| compound | symmetry | system | theory | result |
|---|---|---|---|---|
| tetragonal YScGa2N4 | P4mm | - | DFT-r2SCAN | minimum optical phonon frequency ω_min at the Γ point (imaginary modes negative) -244.9 1/cm |
| AlB2-type ScZn2 | - | (0001) biaxial strain, ε = -3% | DFT-r2SCAN | volume 16.5 Å³ per atom |